DFT results

Calculations on CoRhAs in Pnma (+3.6% strain applied along the [010] axis) with WC yield an electronic DOS in a window of about ±0.4 eV centered on the Fermi energy of 0.850 states/eV per atom, a spin polarization near the Fermi level of -18.40 % and a largest single-site spin moment (m_max) of 0.302 Bohr magnetons.

With DFT-LDA, we obtain for CdI2-type magnesium bromide (+1% (0001) biaxial strain) a strain energy of 1.094 meV per atom and an average in-plane stress (tensile positive) of 0.737 GPa.